{"formula": "monoclinic ZrO2", "sg": "P2_1/c", "case": "point defect Ba_{Zr}, charge -1, spin 1/2, about C1 symmetry, nucleus: Zr with 7 O at 2.02 to 2.35 Å, 2.14 Å from the atom with the most spin", "xc": "DD-PBE0 on HSE06 geometries", "remark": "this charge is never the stable one", "quadrupole coupling eQVzz/h of ⁹¹Zr [MHz]": -25.9, "net spin on the atom (in its Voronoi cell) [electrons]": 0.003}